Calculated properties

compound  space group  case  functional  remark  result  measured
orthorhombic Cs2AgNbTe4  Fddd, no. 70  -  r2SCAN+rVV10  -  atomic volume 40.3 Å3/atom  -
Mg2Au3TaO6  C2/m  (010) surface  DFT (r2SCAN)  -  surface energy per unit area 0.88 J/m^2  -
La2O3  P63mc  -  r2SCAN+rVV10  -  mass per unit volume 6.62 g/cm^3; energy relative to competing phases 132 meV/atom; cohesive energy (E_coh) 6.99 eV per atom  La2O3 (P-3m1): density 6.5 g/cm³, cohesive energy 6.98 eV per atom (atomization enthalpy at 298 K, from measured heats, thermochemical cycle)
CsPd2Rh2O8  P21/m  (010) surface  DFT (r2SCAN)  -  workfunction 3.40 eV  -
triclinic GdBi11O12(CO3)(SO3)5  P1, no. 1  -  DFT (r2SCAN)  the magnetic order is undecided  magnetization M 0.15 μB per atom  -
Sr2FeScO5  Ima2  -  r2SCAN+U  -  largest atomic magnetic moment 3.70 μ_B; spontaneous magnetization 0.00 T; energy by which FM order is favored over the best competing order -127 meV per magnetic atom  -
orthorhombic NaZr8In4Al2N4  Pmm2, no. 25  -  DFT (PBEsol)  -  mass per unit volume 6.10 g/cm^3; energy relative to competing phases 126 meV/atom; DOS at E_F 0.63 per eV per atom  -
(130)-oriented orthorhombic Ca2Ta(PO4)3 surface  Fddd, no. 70  -  DFT (r2SCAN)  -  surface energy per unit area 0.78 J/m^2  -
CsCo24Ge26  C2  -  DFT (r2SCAN)  -  atomic volume 13.8 Å3/atom  -
orthorhombic WO2  Pnma  -  DFT (r2SCAN)  -  incompressibility 243 GPa  -
tetragonal NaCaMgCo2Ge2  P4/nmm, no. 129  -  DFT (PBEsol)  -  magnetization M 0.00 μB per atom  -
tetragonal BaLa3Sb2  P4/nmm, no. 129  -  r2SCAN+rVV10  -  formation energy per atom -1.07 eV per atom  -